Ba$_2$Mn$_3$As$_3$F [P4/nmm, tetragonal]; r2SCAN+rVV10; ρ: 5.66 g/cm^3; decomposition energy ΔE$_d$ (compound minus competing phases): -15 meV per atom; cohesive energy E$_c$: 4.32 eV per atom
Gd$_2$ZrPt$_5$Se (gadolinium zirconium platinum selenide) [I4/mmm, tetragonal]; r2SCAN; ρ: 13.83 g/cm^3; decomposition energy ΔE$_d$ (compound minus competing phases): -8 meV per atom; cohesive energy E$_c$: 6.31 eV per atom; DOS at E$_F$: 0.31 per eV per atom
TiVNi2Ga2 [P63/mmc]; PBE; ρ: 7.27 g/cm^3; decomposition energy ΔE$_d$ (compound minus competing phases): 35 meV per atom; cohesive energy E$_c$: 4.64 eV per atom; DOS at E$_F$: 0.80 per eV per atom
GaNbO4 [P-421m]; r2SCAN; ρ: 5.78 g/cm^3; cohesive energy E$_c$: 5.96 eV per atom
SbAsO$_3$ [Pna2$_1$, orthorhombic]; r2SCAN; ρ: 4.86 g/cm^3; decomposition energy ΔE$_d$ (compound minus competing phases): 31 meV per atom; cohesive energy E$_c$: 4.08 eV per atom
Mn$_2$CrCl$_6$ (manganese chromium chloride) [C2/m, monoclinic]; r2SCAN+U; ρ: 2.87 g/cm^3; decomposition energy ΔE$_d$ (compound minus competing phases): 12 meV per atom
K$_2$SrSmH$_6$ (potassium strontium samarium hydride) [P4/nmm, tetragonal]; PBE; ρ: 3.08 g/cm^3; decomposition energy ΔE$_d$ (compound minus competing phases): 39 meV per atom; DOS at E$_F$: 0.10 per eV per atom
ScRhGe$_2$ (scandium rhodium germanide) [Pnma, orthorhombic]; r2SCAN; ρ: 7.34 g/cm^3; decomposition energy ΔE$_d$ (compound minus competing phases): 12 meV per atom; cohesive energy E$_c$: 5.09 eV per atom; DOS at E$_F$: 0.20 per eV per atom
Ba3CrO5 [P4/mbm]; r2SCAN+U; ρ: 6.18 g/cm^3; decomposition energy ΔE$_d$ (compound minus competing phases): 63 meV per atom
Ni4MnMg [F-43m]; r2SCAN; ρ: 7.01 g/cm^3; cohesive energy E$_c$: 4.08 eV per atom; DOS at E$_F$: 0.733 per eV per atom
K$_2$AgCuF$_6$ (potassium silver copper fluoride) [P4/mbm, tetragonal]; r2SCAN; ρ: 4.05 g/cm^3; decomposition energy ΔE$_d$ (compound minus competing phases): 26 meV per atom; cohesive energy E$_c$: 3.59 eV per atom
W2NbCuS6 [Amm2]; PBE; ρ: 5.90 g/cm^3; decomposition energy ΔE$_d$ (compound minus competing phases): 41 meV per atom; cohesive energy E$_c$: 5.36 eV per atom
Sn(TeO3)2 [P-3]; PBE; ρ: 4.28 g/cm^3; cohesive energy E$_c$: 4.08 eV per atom
CsLu$_2$F$_7$ (cesium lutetium fluoride) [Cmmm, orthorhombic]; PBE; ρ: 5.82 g/cm^3; decomposition energy ΔE$_d$ (compound minus competing phases): -16 meV per atom; cohesive energy E$_c$: 5.54 eV per atom
cobalt oxyfluoride [P2$_1$2$_1$2$_1$, orthorhombic]; r2SCAN+U; ρ: 5.31 g/cm^3; decomposition energy ΔE$_d$ (compound minus competing phases): 196 meV per atom
double perovskite calcium orthotellurate; r2SCAN; ρ: 4.40 g/cm^3; decomposition energy ΔE$_d$ (compound minus competing phases): -72 meV per atom; cohesive energy E$_c$: 5.17 eV per atom